In5GaPSb5 (space group Cm) was studied in DFT-HSE06 (remark: doubtful: the step to a band edge, which was taken from another method's bands, may not hold here), where its calculated band gap equals 0.00 eV.
A sheet of PbSnI6 (lead tin iodide) (space group R3) (2 layers) was studied in DFT (LDA), where its calculated band gap equals 0.76 eV.
an intermetallic RuRh(100) slab (space group C2) (9.1 Å film) was studied in DFT-r2SCAN, where its calculated band gap equals 0.00 eV.
Within DFT-PBEsol, a (110) film of intermetallic IrCuAl2 (about 8 Å thick, with Co for the outermost Al) is found to have a calculated band gap of 0.00 eV.
Within DFT-r2SCAN, K2TaNbO6 (potassium tantalum niobium oxide) (space group I4mm) is found to have a calculated band gap of 2.27 eV. Experimentally, KTa0.5Nb0.5O3 (alloy) has a band gap of 3.6 eV.
Within DFT-PBEsol, the (100) surface of TiMoCu2 (space group Pmn21) (4.4 Å film) is found to have a calculated band gap of 0.00 eV.
Within DFT-r2SCAN, the (110) facet of Re2AlB2 (rhenium aluminum boride) (space group Cmmm) (5.9 Å film) is found to have a calculated band gap of 0.00 eV.
Within DFT-PBE, a sheet of ZrPtS2Te2 (space group Pm) (2 layers) is found to have a calculated band gap of 0.00 eV.
ordered CdS0.5Se0.5 (space group P3m1) was studied in HSE06@PBE, where its calculated band gap equals 1.47 eV.
Within rev-vdW-DF2, the (100) facet of LiMgAs (lithium magnesium arsenide) (space group P4/nmm) (7.9 Å film) (remark: doubtful: the gap is so narrow that the bands may be crossed or inverted) is found to have a calculated band gap of 0.03 eV.
Within DFT-PBEsol, the (100) surface of SnGe (space group Pmna) (4.3 Å film, hydrogen-capped) is found to have a calculated band gap of 1.47 eV.
intermetallic Ca2Pd2In (space group C2/c) was studied in DFT-r2SCAN, where its calculated band gap equals 0.00 eV.
Within HSE06@PBE, the (001) surface of rock-salt SrO (space group Fm-3m) (12.8 Å film) is found to have a calculated band gap of 3.84 eV. Experiment gives bulk SrO (Fm-3m) a band gap of 6.0 eV.
A (0001) film of aluminum (Al) (about 12 Å thick, with Cu for the outermost Al) was studied in DFT-PBEsol, where its calculated band gap equals 0.00 eV.
a rutile magnesium fluoride(110) slab (space group P42/mnm) (9.8 Å film) was studied in r2SCAN+D4, where its calculated band gap equals 6.86 eV. Experimentally, bulk MgF2 (P42/mnm) has a band gap of 12.2 eV.
Cd2MgZnTe4 (cadmium magnesium zinc telluride) (space group I-4) was studied in GLLB-SC, where its calculated band gap equals 2.03 eV.